Formula	Symmetry	Case	Method	Result
SnAl2SrO6	R32, No. 155	-	HSE06@PBE	calculated band-gap energy 2.07 eV
ZrO2	P42/nmc	+2% uniaxial strain along [001], other dimensions held	DFT-PBEsol	lowest zone-center optical phonon frequency (negative if imaginary) 93.11 cm^-1